Calculated properties

* a stack of MoSe2, MoSe2 and WSe2 (bottom to top) in AbA BcB CbC stacking, sites lettered from the bottom, anions in capitals, strained to a common lattice: rev-vdW-DF2 (remark: not checked against measurements; sensitive to the choice of valence shells) interlayer binding energy (per interface) 22.82 meV/Å²
* monolayer PtS2 on a polar monolayer of CuBiP2S6, √3×√3 on 1×1 cells, rotated by 30°, the polar layer strained to fit, the polar layer's dipole away from PtS2, which lies on its side without the Cu: rev-vdW-DF2 (remark: not checked against measurements; this method probably binds layers somewhat too strongly) interlayer binding energy 18.36 meV/Å²
* 1L-MoS₂ on polar 1L-CuInP₂S₆, 2×2/1×1 interface, polar sheet strained to commensurability, its P toward MoS₂, Cu-side contact: rev-vdW-DF2 (remark: not checked against measurements; this method probably binds layers somewhat too strongly) interlayer binding energy 18.08 meV/Å²
* antiparallel GeI₂ bilayer undergoing an interlayer translation from the AbC AcB to the AbC BaC registry, registry given bottom first, anions in caps: LDA (remark: not checked against measurements; the LDA lacks long-range dispersion) interlayer binding energy 9.00 meV/Å²
* 4-layer MoSe₂ slab with the stacking sequence AbA/BaB/AcA/CaC, registry given bottom first, anions in caps: rev-vdW-DF2 (remark: not checked against measurements; sensitive to the choice of valence shells) interlayer binding energy (per interface) 22.86 meV/Å²
* 3-layer stack of WSi2N4 in AbBcBbA BcCaCcB CaAbAaC stacking, registry given bottom first, anions in caps: rev-vdW-DF2 (remark: not checked against measurements; this method probably binds layers somewhat too strongly) interlayer binding energy (per interface) 23.54 meV/Å²
* SnSSe-on-ZrS₂ bilayer, with the SnSSe layer ordered S-Sn-Se upward, going from AbC AcB to AbC BaC stacking by sliding, site letters run upward, cations lowercase and anions uppercase, layers constrained to equal in-plane lattice constants: r2SCAN+rVV10 (remark: not checked against measurements) interlayer binding energy (in AbC AcB stacking) 16.07 meV/Å², sliding barrier (out of AbC AcB stacking) 19.21 meV per unit cell, sliding barrier per area (out of AbC AcB stacking) 1.615 meV/Å², sliding barrier (out of AbC BaC stacking) 9.64 meV per unit cell, peak interlayer shear stress (out of AbC AcB stacking) 354 MPa
* a parallel bilayer of PtS2 on HfS2 sliding from AbC AbC to AbC BcA stacking, sites lettered from the bottom, anions in capitals, strained to a common lattice: optB86b-vdW (remark: not checked against measurements; this method probably binds layers somewhat too strongly) interlayer binding energy (in AbC AbC stacking) 23.16 meV/Å², sliding barrier (out of AbC AbC stacking) 33.84 meV per unit cell, sliding barrier per area (out of AbC AbC stacking) 3.055 meV/Å², sliding barrier (out of AbC BcA stacking) 6.08 meV per unit cell